DFT results

Calculations on an O atom (bonded to 2 In, 1 Ga and 1 Zn; 2.46 Å from the defect) at an O vacancy holding one H (charge -1; as H on metal; the missing O was bonded to 3 In and 1 Ga; nearest metals Ga at 2.0 Å, Ga at 2.2 Å, In at 2.3 Å, In at 2.3 Å and In at 2.9 Å) in amorphous InGaZnO4 with LAK on r2SCAN geometries (remark: such values missed their lab check; a learned potential made the glass; metals trap two of the electrons, and in HSE06 such forms are almost never as stable as charge +1; includes a lasting rearrangement of the glass) yield a ¹⁷O quadrupolar coupling constant C_Q of -2.50 MHz.